Calculated properties

We ran r²SCAN on LaRhSi2 in P21/m and found that its unscreened Drude plasma frequency ħω_p is 2.76 eV, its lowest principal unscreened plasma frequency is 2.38 eV, its energy of the lowest-lying plasmon is 15.50 eV, its solar absorptance αs (opaque) is 49 %, its daylight transmittance of a 10 nm film is 28 % and its hyperbolic window width is 0.00 eV.
We ran r²SCAN on monoclinic MgCdO₂ in Cm, #8 and found that its electron density-of-states effective mass is 0.27 mₑ, its effective density of states in the conduction band at room temperature is 3.6e+18 cm^-3, its energy distance from the lowest conduction band to the next is 3.97 eV, its valence-band hole effective mass is 2.1 mₑ, its valence-band density-of-states effective mass is 5.4 mₑ and its effective density of states in the valence band at room temperature is 3.2e+20 cm^-3.